Computed values

* beryllium–cobalt neutral-atom pair in isolation, lowest state found, E(AB) − E(A) − E(B): scalar-relativistic MP2 (remark: not checked against measurements) energy relative to the separated atoms at R = 0.35 Å 622.5 eV, energy relative to the separated atoms at R = 0.4 Å 440.6 eV, energy relative to the separated atoms at R = 0.45 Å 321.9 eV, energy relative to the separated atoms at R = 0.5 Å 239.5 eV, energy relative to the separated atoms at R = 0.6 Å 133.5 eV, energy relative to the separated atoms at R = 0.7 Å 73.86 eV
* an isolated pair of neutral Li and Y atoms, lowest electronic state found, relative to the separate atoms: scalar-relativistic r2SCAN (remark: not checked against measurements) energy relative to the separated atoms at R = 0.35 Å 752.3 eV, energy relative to the separated atoms at R = 0.4 Å 547.3 eV, energy relative to the separated atoms at R = 0.45 Å 402.7 eV, energy relative to the separated atoms at R = 0.5 Å 300.7 eV, energy relative to the separated atoms at R = 0.6 Å 176.8 eV, energy relative to the separated atoms at R = 0.7 Å 111.0 eV
* an isolated pair of neutral He and Al atoms, lowest electronic state found, relative to the separate atoms: scalar-relativistic CCSD(T) (remark: not checked against measurements) energy relative to the separated atoms at R = 0.6 Å 66.48 eV, energy relative to the separated atoms at R = 0.7 Å 40.85 eV, energy relative to the separated atoms at R = 0.8 Å 25.29 eV, energy relative to the separated atoms at R = 0.9 Å 15.87 eV, energy relative to the separated atoms at R = 1 Å 10.15 eV, energy relative to the separated atoms at R = 1.1 Å 6.658 eV
* an isolated pair of neutral Ti and Ta atoms, lowest electronic state found, relative to the separate atoms: scalar-relativistic MP2 (remark: not checked against measurements; lacks spin-orbit coupling, which matters here; less sure, as one determinant describes the pair poorly; far from CCSD(T), as second order isn't enough) energy relative to the separated atoms at R = 1.6 Å -0.188 eV, energy relative to the separated atoms at R = 1.8 Å -3.500 eV
* phosphorus–krypton neutral-atom pair in isolation, lowest state found, E(AB) − E(A) − E(B): scalar-relativistic ωB97M-V (remark: not checked against measurements) energy relative to the separated atoms at R = 1.1 Å 77.19 eV, energy relative to the separated atoms at R = 1.2 Å 51.98 eV, energy relative to the separated atoms at R = 1.3 Å 34.83 eV, energy relative to the separated atoms at R = 1.4 Å 23.35 eV, energy relative to the separated atoms at R = 1.5 Å 15.73 eV, energy relative to the separated atoms at R = 1.6 Å 10.70 eV
* sulfur–iridium neutral-atom pair in isolation, lowest state found, E(AB) − E(A) − E(B): scalar-relativistic LDA (remark: not checked against measurements; lacks spin-orbit coupling, which matters here) energy relative to the separated atoms at R = 1.6 Å -1.203 eV, energy relative to the separated atoms at R = 1.8 Å -5.316 eV, energy relative to the separated atoms at R = 2 Å -6.103 eV
* yttrium–molybdenum neutral-atom pair in isolation, lowest state found, E(AB) − E(A) − E(B): scalar-relativistic ωB97M-V (remark: not checked against measurements) energy relative to the separated atoms at R = 0.3 Å 9985.0 eV, energy relative to the separated atoms at R = 0.35 Å 6721.9 eV, energy relative to the separated atoms at R = 0.4 Å 4776.9 eV, energy relative to the separated atoms at R = 0.45 Å 3391.6 eV, energy relative to the separated atoms at R = 0.5 Å 2423.0 eV, energy relative to the separated atoms at R = 0.6 Å 1341.4 eV
* tellurium–gold neutral-atom pair in isolation, lowest state found, E(AB) − E(A) − E(B): scalar-relativistic ωB97M-V (remark: not checked against measurements) energy relative to the separated atoms at R = 1.5 Å 35.88 eV, energy relative to the separated atoms at R = 1.6 Å 22.13 eV, energy relative to the separated atoms at R = 1.8 Å 7.266 eV, energy relative to the separated atoms at R = 2 Å 0.990 eV, energy relative to the separated atoms at R = 2.2 Å -1.464 eV, energy relative to the separated atoms at R = 2.4 Å -2.205 eV